Q: What does PBEsol give for MgZn2In2O6 (space group R3m) (+1% biaxial strain in the (11-20) plane)?
A: The volume is 12.8 Å³ per atom.

Q: What does PBEsol give for NiPtAl2 (space group I-4m2)?
A: The volume is 13.1 Å³ per atom.

Task: estimate the SevenNet-0 (machine-learned potential) result for PbSn₃Cs₄Sb₄ (space group P3m1, no. 156) (biaxial ε∥ = -1.6%, (101̄0) plane).
Answer: volume 42.6 Å³ per atom

Q: What does HSE06 give for ordered BaAs₁.₂₅P₁.₇₅ (space group P1, no. 1)?
A: The volume is 26.9 Å³ per atom.

Task: estimate the PBEsol result for AlSc₂N₃ (space group I4/mmm, no. 139) (at 3 gigapascals).
Answer: volume 10.2 Å³ per atom

Task: estimate the HSE06 result for PbSnSSe (space group P2/m) (-0.8% biaxial strain in the (010) plane).
Answer: volume 26.8 Å³ per atom

Q: What does PBEsol give for In₂WTi₃ (space group P4/mmm, no. 123)?
A: The volume is 17.5 Å³ per atom.

Task: estimate the LDA result for CuSbS (space group Pmn21).
Answer: volume 18.8 Å³ per atom